CuIn5 in P4/mmm, No. 123, -3% biaxial strain in the (100) plane / DFT-HSE06 / density of states within about 0.2 eV of the Fermi level: 0.380 states/eV per atom / energy relative to the unstrained cell: 11.71 meV/atom / mean in-plane stress, positive in tension: -1.935 GPa
K3AuGe4 in Pmmn, No. 59 / DFT-PBEsol (remark: doubtful) / electron effective mass: 0.65 electron masses
HgCdSeTe in P-4m2, No. 115 / DFT-r2SCAN / density: 6.682 g/cm³ / mean distance to the nearest neighbour: 2.741 Å / lattice constant a: 4.521 Å / lattice constant c: 12.63 Å / mean distance from the Cd site to its 4 nearest neighbours: 2.751 Å
NbIrSi in F-43m, No. 216 / DFT-PBEsol / calculated smallest direct gap: 0.894 eV
ScIr2In in Fm-3m / optB88-vdW / volume: 17 Å³ per atom
Sn3Cd3S2Te4 in Pm, No. 6 / DFT-PBEsol / mean distance from the Cd site to its first shell of neighbours: 2.963 Å
SrTa7O9 in P4/mmm, No. 123 / OFR2 / formation energy: -2.4 eV per atom
Nb2MoS4Se2 in P-6m2, No. 187 / DFT (LDA) / density of states within about 0.2 eV of the Fermi level: 0.660 states/eV per atom